First-principles data

compound  space group  system  functional  result
Cs2TlMnCl6  -  (110) slab, about 8 Å thick (on the ordered crystal's own axes), with Br for the outermost Cl  DFT-r2SCAN  density of states within about 0.2 eV of the Fermi level 0.281 states/eV per atom; spin polarisation near the Fermi level 100 %; largest spin moment on one atom 3.902 μB
Zr2Co3Al(10-10) slab  P63/mmc  8.7 Å film  r2SCAN+rVV10  density of states within about 0.2 eV of the Fermi level 1.004 states/eV per atom
Ru3CoNiAl5(110) slab  P4mm  6.3 Å film  BEEF-vdW  density of states within about 0.2 eV of the Fermi level 0.844 states/eV per atom
Fe2Co3Ga(10-10) slab  P-3m1  10.3 Å film  DFT-r2SCAN  density of states within about 0.2 eV of the Fermi level 0.355 states/eV per atom; spin polarisation near the Fermi level 4.03 %; largest spin moment on one atom 3.196 μB
CrIr2  -  (001) film, about 8 Å thick ({0001} on the underlying hexagonal axes), with Au for the outermost Ir  SCAN+rVV10  density of states within about 0.2 eV of the Fermi level 0.793 states/eV per atom; spin polarisation near the Fermi level 36.63 %; largest spin moment on one atom 3.244 μB
PuB12(001) slab  Fm-3m  11.1 Å film  PBEsol+SOC  density of states within about 0.2 eV of the Fermi level 0.362 states/eV per atom; largest spin moment on one atom 4.059 μB; largest orbital moment on one atom, in size 1.485 μB
Ti3Ni3GeSi2  P-62m  (10-10) surface, 15.8 Å film  DFT-PBEsol  density of states within about 0.2 eV of the Fermi level 0.750 states/eV per atom
CoPtCuAl5  -  (110) film, about 8 Å thick, with In for the outermost Al  DFT (LDA)  density of states within about 0.2 eV of the Fermi level 0.454 states/eV per atom
CoCu2Al3(11-20) slab  P3m1  6.8 Å film  DFT-PBEsol  density of states within about 0.2 eV of the Fermi level 0.594 states/eV per atom; largest spin moment on one atom 1.095 μB
Si5C3  P3m1  -  HSE03  density of states within about 0.2 eV of the Fermi level 0.152 states/eV per atom
Y2GeAs  Cmcm  -  DFT (LDA)  density of states within about 0.2 eV of the Fermi level 0.355 states/eV per atom
Hf2ZnN  -  (11-20) slab, about 10 Å thick (on the ordered crystal's own axes), with Mg for the outermost Zn  DFT-PBEsol  density of states within about 0.2 eV of the Fermi level 0.516 states/eV per atom